When K3UO2F5 [I41/a] is calculated with r²SCAN, the n(O 2p) per atom summed over filled states is 4.5, the normalized first moment of the occupied O 2p projected density of states about the VBM is -1.70 eV, the n(F 2p) per atom summed over filled states is 5.6 and the normalized first moment of the occupied F 2p projected density of states about the VBM is -1.98 eV.

We ran r²SCAN on CuCrTiS4 [Pnma] and found that its n(Cu 3d) per atom summed over filled states is 9.6, its normalized first moment of the occupied Cu 3d projected density of states about the VBM is -2.51 eV, its n(Cr 3d) per atom summed over filled states is 4.7, its normalized first moment of the occupied Cr 3d projected density of states about the VBM is -2.58 eV, its n(Ti 3d) per atom summed over filled states is 2.6 and its normalized first moment of the occupied Ti 3d projected density of states about the VBM is -3.06 eV.

We ran r²SCAN on Ti6CoP2 [P-62m] and found that its n(Ti 3d) per atom summed over filled states is 3.0, its normalized first moment of the occupied Ti 3d projected density of states about EF is -1.66 eV, its n(Co 3d) per atom summed over filled states is 7.9, its normalized first moment of the occupied Co 3d projected density of states about EF is -2.31 eV, its n(P 3p) per atom summed over filled states is 3.9 and its normalized first moment of the occupied P 3p projected density of states about EF is -4.18 eV.

When Mg2RuAl [P4mm] is calculated with r²SCAN, the n(Ru 4d) per atom summed over filled states is 7.9, the normalized first moment of the occupied Ru 4d projected density of states about EF is -1.98 eV, the n(Al 3p) per atom summed over filled states is 2.6 and the normalized first moment of the occupied Al 3p projected density of states about EF is -3.21 eV.

When Na2CrSbTe4 [P2/m] is calculated with r²SCAN+rVV10, the n(Cr 3d) per atom summed over filled states is 4.8, the normalized first moment of the occupied Cr 3d projected density of states about the VBM is -2.39 eV, the n(Sb 5s) per atom summed over filled states is 1.9, the normalized first moment of the occupied Sb 5s projected density of states about the VBM is -8.65 eV, the n(Sb 5p) per atom summed over filled states is 2.6 and the n(Te 5s) per atom summed over filled states is 1.8.

When MoIr2Pt [Ama2] is calculated with r²SCAN, the n(Mo 4d) per atom summed over filled states is 5.1, the normalized first moment of the occupied Mo 4d projected density of states about EF is -3.78 eV, the n(Ir 5d) per atom summed over filled states is 7.8, the normalized first moment of the occupied Ir 5d projected density of states about EF is -4.00 eV, the n(Pt 5d) per atom summed over filled states is 8.8 and the normalized first moment of the occupied Pt 5d projected density of states about EF is -4.66 eV.

When Ca4Al6O12Te [I-43m] is calculated with r²SCAN, the n(Te 5p) per atom summed over filled states is 5.3 and the normalized first moment of the occupied Te 5p projected density of states about the VBM is -0.06 eV.

We ran r²SCAN on U6Fe16Si7 [Fm-3m] and found that its n(Si 3p) per atom summed over filled states is 3.0 and its normalized first moment of the occupied Si 3p projected density of states about EF is -3.79 eV.

When NaYCu2Sb2 [P-3m1] is calculated with r²SCAN, the n(Sb 5p) per atom summed over filled states is 4.2 and the normalized first moment of the occupied Sb 5p projected density of states about EF is -2.93 eV.

We ran r²SCAN on Sc4MgAg [P4/mmm] and found that its n(Sc 3d) per atom summed over filled states is 1.9, its normalized first moment of the occupied Sc 3d projected density of states about EF is -0.99 eV, its n(Ag 4d) per atom summed over filled states is 9.7 and its normalized first moment of the occupied Ag 4d projected density of states about EF is -5.33 eV.

When BaCeBr6 [Cc] is calculated with r²SCAN+rVV10, the n(Ba 5p) per atom summed over filled states is 6.0, the normalized first moment of the occupied Ba 5p projected density of states about the VBM is -11.37 eV, the n(Ce 5d) per atom summed over filled states is 2.0, the n(Ce 4f) per atom summed over filled states is 1.0, the normalized first moment of the occupied Ce 4f projected density of states about the VBM is -0.71 eV and the n(Br 4p) per atom summed over filled states is 5.4.

When YBi3Se6 [P2_1/m] is calculated with r²SCAN+rVV10, the n(Y 4d) per atom summed over filled states is 1.7, the n(Bi 6s) per atom summed over filled states is 2.0, the normalized first moment of the occupied Bi 6s projected density of states about the VBM is -10.50 eV, the n(Bi 6p) per atom summed over filled states is 2.3, the n(Se 4p) per atom summed over filled states is 4.6 and the normalized first moment of the occupied Se 4p projected density of states about the VBM is -2.45 eV.

When Gd3BiO3 [C2/m] is calculated with r²SCAN, the n(Bi 6p) per atom summed over filled states is 3.9, the normalized first moment of the occupied Bi 6p projected density of states about the VBM is -2.32 eV, the n(O 2p) per atom summed over filled states is 4.9 and the normalized first moment of the occupied O 2p projected density of states about the VBM is -5.52 eV.

When Sc3RuGa3Sn2 [P-62m] is calculated with r²SCAN, the n(Sc 3d) per atom summed over filled states is 1.8, the normalized first moment of the occupied Sc 3d projected density of states about EF is -1.93 eV, the n(Ru 4d) per atom summed over filled states is 7.5, the normalized first moment of the occupied Ru 4d projected density of states about EF is -2.08 eV, the n(Ga 4s) per atom summed over filled states is 1.1 and the normalized first moment of the occupied Ga 4s projected density of states about EF is -6.80 eV.

When K2AgCdBr6 [P2_1/c] is calculated with r²SCAN+rVV10, the n(K 3p) per atom summed over filled states is 6.0, the normalized first moment of the occupied K 3p projected density of states about the VBM is -12.20 eV, the n(Ag 4d) per atom summed over filled states is 9.6, the normalized first moment of the occupied Ag 4d projected density of states about the VBM is -3.24 eV, the n(Cd 4d) per atom summed over filled states is 10 and the normalized first moment of the occupied Cd 4d projected density of states about the VBM is -7.62 eV.

When RhPt3 [Cmmm] is calculated with r²SCAN, the n(Rh 4d) per atom summed over filled states is 8.2, the normalized first moment of the occupied Rh 4d projected density of states about EF is -2.60 eV, the n(Pt 5d) per atom summed over filled states is 8.9 and the normalized first moment of the occupied Pt 5d projected density of states about EF is -3.61 eV.

We ran r²SCAN on TaNi5Zn4 [P4/mmm] and found that its n(Ta 5d) per atom summed over filled states is 4.2, its normalized first moment of the occupied Ta 5d projected density of states about EF is -2.74 eV, its n(Ni 3d) per atom summed over filled states is 9.0, its normalized first moment of the occupied Ni 3d projected density of states about EF is -1.95 eV, its n(Zn 3d) per atom summed over filled states is 10 and its normalized first moment of the occupied Zn 3d projected density of states about EF is -7.45 eV.

When MnRu3Ga2 [Cmmm] is calculated with r²SCAN, the n(Ga 4p) per atom summed over filled states is 2.1 and the normalized first moment of the occupied Ga 4p projected density of states about EF is -3.79 eV.

We ran r²SCAN on LaCo2 [P6/mmm] and found that its n(La 5d) per atom summed over filled states is 2.3, its normalized first moment of the occupied La 5d projected density of states about EF is -2.22 eV, its n(La 4f) per atom summed over filled states is 0.2, its normalized first moment of the occupied La 4f projected density of states about EF is -1.64 eV, its n(Co 3d) per atom summed over filled states is 7.8 and its normalized first moment of the occupied Co 3d projected density of states about EF is -2.32 eV.

When Gd5Po2O10Cl3 [C2/m] is calculated with r²SCAN, the n(O 2p) per atom summed over filled states is 4.9, the normalized first moment of the occupied O 2p projected density of states about the VBM is -1.89 eV, the n(Cl 3p) per atom summed over filled states is 5.6 and the normalized first moment of the occupied Cl 3p projected density of states about the VBM is -1.86 eV.

When K2LiPt2O6 [C2/m] is calculated with r²SCAN, the n(K 3p) per atom summed over filled states is 5.9, the normalized first moment of the occupied K 3p projected density of states about EF is -12.90 eV, the n(Pt 5d) per atom summed over filled states is 7.5, the normalized first moment of the occupied Pt 5d projected density of states about EF is -3.90 eV, the n(O 2p) per atom summed over filled states is 4.9 and the normalized first moment of the occupied O 2p projected density of states about EF is -3.18 eV.

We ran r²SCAN on MnNi4Pt5 [Pmmm] and found that its n(Mn 3d) per atom summed over filled states is 5.5, its normalized first moment of the occupied Mn 3d projected density of states about EF is -3.06 eV, its n(Ni 3d) per atom summed over filled states is 8.7, its normalized first moment of the occupied Ni 3d projected density of states about EF is -2.03 eV, its n(Pt 5d) per atom summed over filled states is 9.0 and its normalized first moment of the occupied Pt 5d projected density of states about EF is -3.71 eV.

We ran r²SCAN on TbRhSb [Pnma] and found that its n(Sb 5p) per atom summed over filled states is 3.5 and its normalized first moment of the occupied Sb 5p projected density of states about EF is -3.61 eV.

We ran r²SCAN+rVV10 on C24H26Cd2N4O10 [P-1] and found that its n(C 2p) per atom summed over filled states is 2.6, its normalized first moment of the occupied C 2p projected density of states about the VBM is -4.76 eV, its n(O 2p) per atom summed over filled states is 4.8 and its normalized first moment of the occupied O 2p projected density of states about the VBM is -3.42 eV.